Within r2SCAN, Al3AgLa (I4mm) is found to have an unscreened free-electron (Drude) plasma energy of 4.04 eV, a minimum Drude plasma frequency over polarization directions of 3.60 eV, a first (lowest) plasmon energy of 12.99 eV, a plasmonic figure of merit −ε′/ε″ at 633 nm of 0.14, an opaque-surface solar absorptance α_sol of 40 % and a visible light transmittance of a 10 nm film of 20 %.
Al4Mn3YO12 (Im-3) was studied in r²SCAN+U, where its avg. Bader vol. (Y) equals 11.4 Å3, its avg. Bader vol. (Mn) equals 8.4 Å3, its avg. Bader vol. (Al) equals 3.1 Å3 and its avg. Bader vol. (O) equals 11.3 Å3.
Al5CoNb (P4/mmm) was studied in r2SCAN, where its mean atomic volume equals 15.2 A^3/atom.
Within r²SCAN+rVV10 shifted to the HSE06 gap, C30H28N2O4 (P-1) is found to have a refractive index at 589 nm for light polarized at 33° to b of 1.65, a refractive index at 589 nm in a direction 32° from the a axis of 1.89 and a refractive index at 28° from [001] at a wavelength of 589 nm of 1.95.
Within r²SCAN+U, U5Na7Si4O24 (P-1) is found to have a magnetic moment per atom of 0.03 μB/atom.
CaSi2 (P4332) was studied in r2SCAN, where its interband ε2 at 3 eV equals 26 and its interband ε2 at 5 eV equals 9.8.
Within r2SCAN, Pd9Sc2La (P4/mmm) is found to have a perceptual lightness L* of 80, an a* (CIELAB colour) of -3, a CIELAB b* of -4 and a C* value in CIELAB color space of 5.
Within r2SCAN, Nb3SbP6O24 (R3) is found to have an electron DOS effective mass of 6.2 m0, an effective density of states in the conduction band at 300 K of 3.9e+20 cm⁻³, a CB1–CB2 separation of 0.00 eV, a hole effective mass of 9.8 m0, a m*_DOS,h of 11 m0 and an effective density of states in the valence band at 300 K of 9.1e+20 cm⁻³.